Calculated properties

According to PET-OMAD-S (machine-learned potential), Ag1 Au1 Br6 Li8 in Immm, orthorhombic has a cell volume per atom of 20 Å³ per atom.

According to r2SCAN, Heusler ZrPd₂In has an E_form of -0.8 eV/atom.

At the PBEsol level, Fe1 O6 Pb2 Zn1 in R3, rhombohedral shows an E_form of -1.1 eV/atom.

According to SevenNet-l3i5 (machine-learned potential), Mg2 O6 Sc1 V1 in R3, rhombohedral has a min. optical phonon freq. at Γ (imag. as negative) of 189.6 cm⁻¹.

At the PET-OMat-S (machine-learned potential) level, Fe4 Mn1 Pt1 in Cmmm, orthorhombic shows an arithmetic mean of the Voigt and Reuss shear moduli of 64.86 GPa, a Hill-averaged Young's modulus of 168.7 GPa, a Hill-averaged Poisson ratio of 0.301, a longitudinal sound speed in the polycrystalline material of 4.733 km s⁻¹, a shear sound speed (polycrystalline) of 2.526 km s⁻¹ and a θD from elastic constants of 358.3 K.

According to r2SCAN, Ba6 Ca1 Mg4 Sr5 in C2/m, monoclinic has a minimum distance from Mg to its nearest neighbors of 3.634 angstrom and a d_max from Mg to its first coordination shell of 4.249 angstrom.

According to PBEsol, Ba1 Bi1 Na1 O6 Ti1 in F4̄3m, cubic (+0.5% isotropic strain within the (001) plane) has an E_strain of 0.548 meV/atom and a mean in-plane normal stress in the tension-positive convention of 1.610 GPa.

According to HSE06, Ba2 F6 Fe1 in I4/mmm, tetragonal has a calculated E_gap of 3.8 eV.

According to PBEsol, Au1 Rh1 Sb2 Ta12 in Pmm2, orthorhombic has a cell volume per atom of 18 Å³ per atom.

According to PBEsol, MnSTe in F-43m has a min. optical phonon freq. at Γ (imag. as negative) of 103.4 cm⁻¹.

At the PET-OMat-S (machine-learned potential) level, TaTi5Pt2 in P-4m2 (on the lattice of TaTi5Fe2) shows a bulk modulus K of 224 GPa.

According to r2SCAN, Mo1 Ni3 in Pmmm, orthorhombic has a bulk modulus K of 244 GPa.

At the PBEsol level, Mn7 Os1 in I4/mmm, tetragonal shows an E_form of 0.0 eV/atom.

According to PET-OMAD-S (machine-learned potential), Al4 In1 P4 Sb1 in R3m, rhombohedral has a bulk modulus K of 71 GPa.

At the vdW-DF-cx+U level, Cd1 Mn1 Te2 in Cm, monoclinic shows a max. atomic spin moment ms of 4.574 μB.

At the HSE06+D3 level, C5 Fe1 O5 in C2/c, monoclinic (under 0.5 GPa) shows a calculated E_gap of 4.9 eV.

According to GW (G0W0@r²SCAN), a freestanding sheet of B3 Ga1 N2 P2 has a calculated smallest valence-to-conduction band gap at the same k-point of 3.816 eV.

At the r2SCAN level, BaSc2Te4O12 in P-1 (-2.4% uniaxial strain along [100]) shows a strong optical absorption onset E_onset at 10 μm⁻¹ of 4.242 eV, a R(589 nm) of 11.76 %, an optical constant n at 589 nm of 2.044, a k (589 nm) of 0.000, an optical constant n at 193 nm of 2.267 and a k (193 nm) of 1.246.

At the HSE06 level, Au4 Ca1 Mg1 in F4̄3m, cubic shows a mean density of states in a window of roughly ±0.2 eV centred on EF of 0.460 states/eV per atom.

According to MACE-MPA-0 (machine-learned potential), Al2 La1 O6 Y1 in Pmma, orthorhombic (33% unlike-species pairs, Pmma ordering) has a cell volume per atom of 11 Å³ per atom.

At the revTPSS level, In4 La3 Y1 in P4/mmm, tetragonal shows a mean density of states in a window of roughly ±0.2 eV centred on EF of 0.550 states/eV per atom.

At the r2SCAN level, ScAs in P63/mmc (on the lattice of ScSb) shows a mean nearest-neighbour (NN) spacing of 2.966 angstrom and an average of the 6 shortest interatomic distances from the As site of 2.966 angstrom.

According to PBEsol, C3 Hf1 Nb1 W1 in P3m1, trigonal has a cell volume per atom of 11 Å³ per atom.

At the PBEsol level, Co1 Ni1 Pd2 in I4/mmm, tetragonal shows a crystal density of 10.86 g/cm³, a mean nearest-neighbour (NN) spacing of 2.599 angstrom, a lattice parameter a of 3.741 angstrom, a lattice parameter c of 7.221 angstrom and an average of the 12 shortest interatomic distances from the Ni site of 2.615 angstrom.

At the r2SCAN level, Fe7Co in I4/mmm shows an elastic stiffness constant C13 of 158.8 GPa, an elastic stiffness constant C33 of 235.1 GPa, an elastic stiffness constant C44 of 105.9 GPa, a max. atomic spin moment ms of 2.812 μB, a Hill-averaged Poisson ratio of 0.321 and a longitudinal sound speed in the polycrystalline material of 5.924 km s⁻¹.

According to PBEsol, WO₃ (tungsten trioxide) in P4̄2₁m, tetragonal (uniaxially strained by -0.8% along [001]) (remark: doubtful) has a mh* (harmonic average over directions) of 1.700 mₑ.

According to CHGNet 0.3.0+D3(BJ) (machine-learned potential), C14H4S12 in P-1 (at 4 GPa) has a min. optical phonon freq. at Γ (imag. as negative) of 41.48 cm⁻¹.

At the HSE12s level, Ac2 Fe1 Na1 Se6 in Fm3̄m, cubic shows a max. atomic spin moment ms of 3.688 μB.

According to HSE06, Sr₂SiO₄ (strontium orthosilicate) in I4/mmm, tetragonal has a crystal density of 5.289 g/cm³, a mean nearest-neighbour (NN) spacing of 2.027 angstrom, a lattice parameter a of 3.703 angstrom, a lattice parameter c of 12.24 angstrom and an average of the 6 shortest interatomic distances from the Si site of 1.831 angstrom. In experiments on Sr2SiO4 (orthorhombic, Pnma), the density is 4.5 g/cm³ (298 K).

At the HSE06 level, Cs3 H6 Rh1 in Fm3̄m, cubic shows a calculated smallest valence-to-conduction band gap at the same k-point of 4.304 eV.

At the rev-vdW-DF2 level, VOBr₂ (vanadium oxydibromide) in Immm, orthorhombic (ferromagnetic) shows a cell volume per atom of 21 Å³ per atom.

According to r²SCAN+D3(BJ), C₁₆H₁₂O₂ in P2₁, monoclinic has an E_form of -0.1 eV/atom.